Ti₂V₂AlN₃ (P6₃mc), P = 4 GPa by GFN1-xTB (tight binding) -> volume 9 Å³ per atom
BaFe₂S₃ (Cmcm) by PET-OMat-S (machine-learned potential) -> volume 21 Å³ per atom